{"formula": "Pd₃TeSSe₄", "sg": "P3m1, no. 156", "xc": "r2SCAN+D3(BJ)", "volume [Å³/atom]": 20.0}
{"formula": "barium aluminum tin oxide BaAl₂SnO₆", "sg": "P4/mmm, no. 123", "case": "on the lattice of BaTi2SnO6", "xc": "GGA-PBEsol", "density of states within about 0.2 eV of the Fermi level [states/eV per atom]": 0.421}
{"formula": "chromium vanadium niobium nitride CrV₂NbN₄", "sg": "R3m, no. 160", "xc": "GGA-PBEsol", "formation energy [eV/atom]": -1.02}
{"formula": "Zr₆RuCd₂ intermetallic", "sg": "P-62m, no. 189", "xc": "SevenNet-l3i5 (machine-learned potential)", "remark": "without LO-TO splitting", "highest zone-center phonon [cm-1]": 158}
{"formula": "ZnAl4As4S", "sg": "R3m", "xc": "SG4", "computed smallest direct gap [eV]": 1.297}
{"formula": "ordered Ca₃Al₀.₅Ga₀.₅O", "sg": "Fm-3m, no. 225", "xc": "r²SCAN", "formation energy [eV/atom]": -1.46}
{"formula": "powellite (calcium molybdate)", "xc": "GGA-PBEsol", "electron effective mass [m_e]": 2.58}
{"formula": "Fe₃GaAl₂ intermetallic", "sg": "P4/mmm, no. 123", "xc": "LDA", "remark": "doubtful", "density of states within about 0.2 eV of the Fermi level [states/eV per atom]": 1.085, "spin polarisation near the Fermi level [%]": -61.88, "magnetocrystalline anisotropy (positive for an easy axis) [meV/atom]": 0.001, "magnetocrystalline anisotropy per volume (positive for an easy axis) [MJ/m³]": 0.019}
{"formula": "Ti5CuNi2", "sg": "P42/mmc", "xc": "EAM (force field)", "volume [Å³/atom]": 15.3}
{"formula": "ordered In₀.₅Ga₀.₅B₂As₃", "sg": "Cm, no. 8", "xc": "PET-OMat-S (machine-learned potential)", "volume [Å³/atom]": 17.4}
{"formula": "NiAuSn₆ intermetallic", "sg": "R-3, no. 148", "xc": "r²SCAN", "density of states within about 0.2 eV of the Fermi level [states/eV per atom]": 0.400}
{"formula": "Pb₄SnS₃Se₂", "sg": "I4/mmm, no. 139", "case": "-1% uniaxial strain along [110]", "xc": "HSE", "volume [Å³/atom]": 27.1}
{"formula": "cadmium hafnium oxide Cd₂Hf₇O₁₆", "sg": "R-3, no. 148", "xc": "SOGGA", "computed band gap [eV]": 2.61}
{"formula": "AuAgPd₆In₄ intermetallic", "sg": "P3m1, no. 156", "xc": "MS2", "density of states within about 0.4 eV of the Fermi level [states/eV per atom]": 0.349}
{"formula": "tin mercury sulfide SnHg₃S₄", "sg": "P-43m, no. 215", "case": "-1% biaxial strain in the (001) plane", "xc": "LDA", "remark": "doubtful: the gap is so narrow that the bands may be inverted", "electron effective mass [m_e]": 0.28}
{"formula": "nickel gallium selenide NiGaSe₂", "sg": "P-4m2, no. 115", "case": "at 1.5 GPa", "xc": "r²SCAN", "lattice constant a [Å]": 3.804, "lattice constant c [Å]": 5.651, "density [g/cm³]": 5.816, "mean distance to the nearest neighbour [Å]": 2.337, "shortest distance from Ga to its first shell of neighbours [Å]": 2.438, "longest distance from Ga to its first shell of neighbours [Å]": 2.438}
{"formula": "Cd₅SnS₅Se", "sg": "P3m1, no. 156", "xc": "MACE-MPA-0 (machine-learned potential)", "lowest optical phonon at the zone centre (negative if imaginary) [cm⁻¹]": 35.01}
{"formula": "RaN2", "sg": "C2/c", "case": "+1.5% biaxial strain in the (010) plane, other dimensions held", "xc": "r²SCAN", "density of states within about 0.2 eV of the Fermi level [states/eV per atom]": 0.599, "energy relative to the unstrained cell [meV/atom]": 2.628, "mean in-plane stress, positive in tension [GPa]": 1.625}
{"formula": "rhenium hexafluoride (ReF₆)", "sg": "R-3, no. 148", "xc": "LDA", "magnetic moment [μB/atom]": 0.14}
{"formula": "TaSn intermetallic", "sg": "F-43m, no. 216", "xc": "r²SCAN", "density of states within about 0.2 eV of the Fermi level [states/eV per atom]": 0.953, "mean Fermi velocity [10⁵ m/s]": 3.263}
{"formula": "Na₂H₄InO₄F", "sg": "P4/nmm, no. 129", "xc": "r²SCAN", "formation energy [eV/atom]": -1.57}
{"formula": "Ca₈Bi₃PO₂", "sg": "Amm2, no. 38", "xc": "HSE", "computed smallest direct gap [eV]": 1.927}
{"formula": "tungsten sulfoselenide (WSeS)", "sg": "C2/m, no. 12", "case": "C2/m order with 65% unlike pairs", "xc": "GFN1-xTB (tight binding)", "remark": "doubtful: it relaxed to a cell whose proportions differ from the given one's by over 8%", "volume [Å³/atom]": 17.9}
{"formula": "MoAu₅ intermetallic", "sg": "Cmmm, no. 65", "xc": "r²SCAN", "remark": "not the ground state", "formation energy [eV/atom]": 0.23}